Calculated properties

GGA-PBEsol gives V9Zn2Si16 (space group P1) (close pair) (remark: doubtful) a defect pairing energy (negative when pairing is favourable) of 0.151 eV. r²SCAN predicts that SnBGe<sub>10</sub> (space group P1) (close dopant pair) (remark: doubtful) has a defect pairing energy (negative when pairing is favourable) of 0.187 eV. HSE06 gives intermetallic Ru<sub>4</sub>BeSn<sub>7</sub> (space group Cm) (middle impurity pair) (remark: doubtful: it includes the strain energy of another functional's geometry) a defect pairing energy (negative when pairing is favourable) of -0.375 eV. r2SCAN+rVV10 gives Mo<sub>4</sub>Cr<sub>2</sub>S<sub>4</sub>AsSe<sub>7</sub> (space group Cm) (middle impurity pair) (remark: doubtful: the cells may differ in a second way, such as a distortion that only some of them made, so their differences needn't come from the stated change) a defect pairing energy (negative when pairing is favourable) of -0.424 eV. SevenNet-l3i5 (machine-learned potential) predicts that Rb<sub>6</sub>Zn<sub>3</sub>PTe<sub>5</sub> (space group P-1) (close dopant pair) has a defect pairing energy (negative when pairing is favourable) of -0.790 eV. PET-OMAD-S (machine-learned potential) predicts that intermetallic Zr<sub>5</sub>TaCoGa<sub>2</sub> (space group Ama2) (large pair separation) has a defect pairing energy (negative when pairing is favourable) of 0.036 eV. AM05 gives Mg8O2AsS5 (space group P1) (close pair) (remark: doubtful: it includes the strain energy of another functional's geometry) a defect pairing energy (negative when pairing is favourable) of -1.509 eV. LDA predicts that Pd<sub>6</sub>Se<sub>7</sub>Cl (space group Pm) (close dopant pair) (remark: doubtful: it includes the strain energy of another functional's geometry) has a defect pairing energy (negative when pairing is favourable) of 0.041 eV. r2SCAN+SOC predicts that intermetallic CaNb<sub>11</sub>Au<sub>4</sub> (space group Cc) (large pair separation) (remark: doubtful: it includes the strain energy of another functional's geometry) has a defect pairing energy (negative when pairing is favourable) of -0.013 eV. GGA-PBEsol predicts that Sc6Al2PO11 (space group P1) (close pair) has a defect pairing energy (negative when pairing is favourable) of -3.503 eV. GGA-PBEsol gives aluminum iron silicide (AlFe<sub>9</sub>Si<sub>6</sub>) (space group P1) (middle impurity pair) (remark: doubtful: the reference from which the result counts may be unsound) a defect pairing energy (negative when pairing is favourable) of 0.930 eV. HSE06 gives AgAu5Zn3Ga6 (space group P31m) (middle pair) (remark: doubtful: it includes the strain energy of another functional's geometry) a defect pairing energy (negative when pairing is favourable) of -0.023 eV. GGA-PBEsol gives a sheet of Zr6PS9Te2 (close pair) (remark: doubtful) a defect pairing energy (negative when pairing is favourable) of -0.509 eV. GGA-PBEsol gives mercury zinc iron selenide (Hg<sub>3</sub>Zn<sub>5</sub>FeSe<sub>9</sub>) (space group P31m) (middle impurity pair) (remark: doubtful) a defect pairing energy (negative when pairing is favourable) of 0.166 eV. HSE06 predicts that intermetallic Sr<sub>6</sub>Y<sub>3</sub>CdAg<sub>5</sub> (space group C2/m) (large pair separation) (remark: doubtful: it includes the strain energy of another functional's geometry) has a defect pairing energy (negative when pairing is favourable) of -0.015 eV. SevenNet-0 (machine-learned potential) gives Ca<sub>2</sub>Au<sub>4</sub>SO<sub>7</sub> (space group C2) (large pair separation) a defect pairing energy (negative when pairing is favourable) of 0.211 eV. PET-OMat-S (machine-learned potential) gives Zr<sub>2</sub>Sc<sub>16</sub>As<sub>6</sub>P<sub>9</sub>S<sub>3</sub> (space group P1) (large pair separation) (remark: doubtful: the cells may differ in a second way, such as a distortion that only some of them made, so their differences needn't come from the stated change) a defect pairing energy (negative when pairing is favourable) of -0.083 eV. HSE06 predicts that intermetallic Be<sub>6</sub>Nb<sub>8</sub>V (space group Pm) (large pair separation) (remark: doubtful: it includes the strain energy of another functional's geometry) has a defect pairing energy (negative when pairing is favourable) of 0.280 eV. MACE-MPA-0+D3(BJ) (machine-learned potential) predicts that Ca<sub>2</sub>In<sub>4</sub>O<sub>7</sub>N (space group Cm) (close dopant pair) has a defect pairing energy (negative when pairing is favourable) of -0.220 eV. HSE06 gives Zr<sub>6</sub>Si<sub>2</sub>O<sub>15</sub>F (space group P1) (close dopant pair) (remark: doubtful) a defect pairing energy (negative when pairing is favourable) of 0.032 eV. GGA-PBEsol gives intermetallic Sr<sub>3</sub>Ag<sub>3</sub>Zn<sub>7</sub>Ga (space group P1) (large pair separation) (remark: doubtful: the reference from which the result counts may be unsound) a defect pairing energy (negative when pairing is favourable) of 0.036 eV. TM predicts that intermetallic Al<sub>2</sub>Fe<sub>25</sub> (space group I4/mmm) (middle impurity pair) (remark: doubtful: it includes the strain energy of another functional's geometry) has a defect pairing energy (negative when pairing is favourable) of 1.060 eV. r2SCAN+SOC gives intermetallic La<sub>3</sub>Zn<sub>8</sub>GaIn<sub>3</sub> (space group P1) (close dopant pair) (remark: doubtful: it includes the strain energy of another functional's geometry) a defect pairing energy (negative when pairing is favourable) of 0.053 eV. r2SCAN+SOC gives intermetallic Ta<sub>4</sub>Ir<sub>4</sub>Al<sub>7</sub>Pb (space group C2/m) (large pair separation) (remark: doubtful: it includes the strain energy of another functional's geometry) a defect pairing energy (negative when pairing is favourable) of 0.002 eV.